Calculated properties

Task: estimate the r²SCAN+rVV10 result for NbO2F (space group Cc).
Answer: lowest optical phonon frequency 83 cm^-1, highest Γ-point phonon frequency including LO–TO splitting 1018 cm^-1 and total width Δω of the hyperbolic spectral ranges 565 cm^-1